chalcopyrite-type ZnGeP₂ by r2SCAN -> lattice thermal conductivity in its best direction at 300 K by the Boltzmann equation in r2SCAN 41.68 W/(m K)
AgCuZnGeTe4 in I-4 by Boltzmann equation in r²SCAN -> share of the lattice thermal conductivity that is tunnelling between modes at 300 K by the Boltzmann equation in r2SCAN 2.35 %, mean width of the phonons, as a share of their frequency, at 300 K by the Boltzmann equation in r2SCAN 2.06 %
Ag₂CdSnTe₄ in I-42m, temperature: 300 by HSE06+D3 -> lattice thermal conductivity along c at 300 K by the Boltzmann equation in HSE06 0.80 W/(m K)
Li₄FeSbO₆ in C2 by PBEsol+U, on the structure from r²SCAN+U, of the electrons alone, at long wavelengths -> birefringence 0.229, refractive index 2.036
GaP by r2SCAN -> lattice thermal conductivity in its best direction at 300 K by the Boltzmann equation in r2SCAN 102.09 W/(m K), rise in the lattice thermal conductivity in r2SCAN at 300 K with one isotope of each element 10.75 %
eta-Fe₂C (101) by r2SCAN -> work function 4.3 eV
Ti₃Zn₂Al₂ (010) in Cmmm by r2SCAN -> surface energy 1.8 J/m2
Ag2ZnGeTe4 in I-4 by a photodiode's simulation (drift-diffusion, with HSE06's gap and carriers and r²SCAN's spectrum) -> photodiode bandwidth 27.81 GHz, bandwidth-efficiency product 27.74 GHz, saturation current density 3047.4 A/cm², quantum efficiency at 980 nm 100 %
LuGaO₃ in P6₃cm by G0W0@r²SCAN (with r²SCAN's spin-orbit coupling added) -> theoretical least direct gap by G0W0 with spin-orbit coupling 5.02 eV, theoretical excess of the least direct gap over the band gap by G0W0 with spin-orbit coupling 0.00 eV
TbCoSi2 in Cmcm by r2SCAN -> formation energy -0.8 eV/atom
Ti₈C₂N₃ in R-3m by r2SCAN -> volume 12 Å³/atom
Zn₂Ge₂As₃P in C2 by r2SCAN -> shear modulus 47 GPa, Young's modulus 115 GPa
Cr3Si in Pm-3n by r2SCAN -> formation energy -0.2 eV/atom [experimental value: formation enthalpy = -140 kJ/mol (298 K)]
two-layer pseudowollastonite (CaSiO₃) by r²SCAN0 -> formation energy -3.3 eV/atom [experimental value: formation enthalpy = -377.4 kcal/mol (α (pseudowollastonite), 298 K)]
Ba₃ZnO₄ in Pnma by HSE06 -> theoretical band gap 3.1 eV
zinc-blende CdSe in F-43m by r²SCAN+rVV10 -> lattice thermal conductivity along a at 300 K by the Boltzmann equation in r2SCAN 7.09 W/(m K), lattice thermal conductivity along b at 300 K by the Boltzmann equation in r2SCAN 7.09 W/(m K), lattice thermal conductivity along c at 300 K by the Boltzmann equation in r2SCAN 7.09 W/(m K), free path beyond which half of the heat is carried at 300 K by the Boltzmann equation in r2SCAN 140.9 nm, mean lattice thermal conductivity with one isotope of each element at 300 K by the Boltzmann equation in r2SCAN 7.33 W/(m K), share of the heat-carrying phonons' scattering that is by four-phonon collisions at 300 K by the Boltzmann equation in r2SCAN 41.8 % [experimental value: CdSe (hexagonal, P63mc): thermal conductivity = 6.9 W/(m K) (single crystal, along c); CdSe (hexagonal, point group 6mm, P63mc): thermal conductivity = 6.2 W/(m K) (single crystal, in the basal plane, 293 K)]